How well do first-principles methods describe CaO2 (I4/mmm)?

Lattice constant c: calculated: HSE06 hybrid DFT 6.848 Å; DFT (PBEsol) 6.744 Å; r2SCAN meta-GGA 6.718 Å | experiment: 5.92 Å (C11); 5.91 Å (C11)